DFT-HSE06 run on CoIrAl2O8 (space group Immm) (remark: doubtful) finished: magnetic moment = 0.0 μ_B/atom
PET-OMAD-S (machine-learned potential) run on Zn4PdHf (space group P4/mmm, #123) finished: lowest zone-centre optic mode frequency (negative when imaginary) = 76.21 cm^-1